Task: estimate the rev-vdW-DF2 result for the band of the antisymmetric C-H stretch of CH3 bonded to O (6 modes per cell) at the reacting site after the step Si-H* + Hf(OMe)4 → Si-Hf(OMe)3* + MeOH on 2×1-reconstructed (100) face of silicon with one hydrogen atom chemisorbed on every dimer atom (1.2 nm² cell) (remark: the product may have lower forms).
Answer: average length of the stretching bonds 1.104 Å

Task: estimate the rev-vdW-DF2 result for the band of the antisymmetric Si-N stretch of N bonded to Hf and three Si (mixed with the Si-N stretch of NH bonded to Hf and Si; the lower in wavenumber of 2 such; one mode per cell) at the reacting site after the step N-Hf(NH2)(NMe2)2* + NH3 → N-Hf(NH2)2(NMe2)* + HNMe2 (earlier: Hf(NMe2)4 binds at N-H and loses NMe2 as HNMe2, then NH3 replaces the grafted group's NMe2 with NH2, releasing HNMe2) on β-Si3N4(0001) with 6.0 NH2/nm² and 6.0 NH/nm² (1.5 nm² cell) (remark: the product may have lower forms).
Answer: average length of the stretching bonds 1.766 Å

Q: What does rev-vdW-DF2 give for the band of the Pt-C stretch of CH3 bonded to Pt (one mode per cell) at the reacting site after the step Pt(MeCp)Me3 → Pt(MeCp)Me2* + Me* on Ru(0001), with a quarter layer of O in hcp hollows (2×2) (1.0 nm² cell) (remark: the product may have lower forms)?
A: The average length of the stretching bonds is 2.094 Å.

Task: estimate the r2SCAN+rVV10 result for the band of the Si-O stretch of OH bonded to Hf and Si (one mode per cell) at the reacting site after the step Hf-O-H* + Zr(NMe2)4 → Hf-O-Zr(NMe2)3* + HNMe2 (earlier: HfCl4 binds at O-H and loses Cl as HCl, then H2O replaces the grafted group's Cl with OH, releasing HCl (three times)) on (101) surface of α-cristobalite SiO2 with 4.9 Q³ silanols/nm² (1.6 nm² cell) (remark: the product may have lower forms).
Answer: average length of the stretching bonds 1.664 Å and bond-projected interatomic force constant in Cartesian coordinates 20.1 eV/Å²

Q: What does rev-vdW-DF2 give for the band of the Si-H stretch of SiH3 bonded to O (the 2nd highest in wavenumber of 3 such; one mode per cell) at the reacting site before the step O-SiH3* + H2O → O-SiH2(OH)* + H2 (earlier: SiH3(NiPr2) binds at O-H and loses NiPr2 as HNiPr2) on amorphous InGaZnO4 with a surface OH density of 6.9 nm⁻² (1.2 nm² cell) (remark: one small patch, and a learned potential made the glass)?
A: The average length of the stretching bonds is 1.502 Å.

Q: What does DFT-PBEsol give for the band of the Si-N stretch of N bonded to two C, Hf and Si (mixed with the symmetric Si-C stretch of CH3 bonded to Si; symmetric N-C stretch of CH3 bonded to N; one mode per cell) at the reacting site after the step SiMe2(NMe2)2 → SiMe2(NMe2)* + NMe2* on adsorbate-free (-111) face of monoclinic-phase HfO2 (1.3 nm² cell) (remark: the product may have lower forms)?
A: The average length of the stretching bonds is 1.813 Å.